amorphous SiO2 with 4.1 OH per nm², C atom (in a molecule with no bond to the surface; bonded to N and 2 C; C-N 1.37 Å, C-C 1.40 to 1.41 Å) of intact adsorbed benzotriazole, coverage 0.69 per nm² / PBEsol ΔSCF on r2SCAN+rVV10 geometries (remark: its lab check passed, but had no case like this; one small patch, and a learned potential made the glass; the surface is metastable, as it has a lower form) / C 1s binding energy (referenced to the vacuum level of the adsorbate-free surface, calibrated to one measured line): 291.19 eV
amorphous mixed oxide of indium, gallium and zinc in the atomic proportions 1:3:6, O atom (bonded to 1 In, 1 Ga and 2 Zn; 2.56 Å from the defect) at an O vacancy holding one H (charge -1; as H on metal; the missing O was bonded to 1 Ga and 2 Zn; nearest metals Ga at 1.5 Å, Zn at 1.7 Å, Zn at 1.8 Å, Zn at 2.7 Å and Ga at 3.3 Å) / r2SCAN meta-GGA (remark: not checked against measurements; a learned potential made the glass; metals trap two of the electrons, and in HSE06 such forms are almost never as stable as charge +1; without the cell's charged background, about 0.2 eV higher per unit of positive charge; with the core hole its sign may differ) / initial-state O 1s core-level shift (CLS) from the mean O binding energy in the defect-free film: 0.16 eV / initial-state O 1s core-level binding energy shift relative to the same atom in the defect-free structure: -0.40 eV
Mo(NH2)I* on the Mo/N-terminated β-Mo2N(001) surface / rev-vdW-DF2 (remark: this method missed its lab check; the program warned about an electronic state) / formation energy relative to Mo(s), HI(g), NH3(g) and H2(g): -2.30 eV
am-InGaZnO4, In atom (bonded to 5 O; 3.78 Å from the defect) at an O vacancy holding one H (charge +1; as H on metal; the missing O was bonded to 2 In and 1 Ga; nearest metals Ga at 1.9 Å, In at 2.1 Å, In at 2.7 Å, In at 3.5 Å and In at 3.6 Å) / HSE06 on r2SCAN geometries (remark: such values missed their lab check, which had only other elements; a learned potential made the glass; the sign means little, as η is near 1) / C_Q (e²qQ/h) of ¹¹⁵In: -91 MHz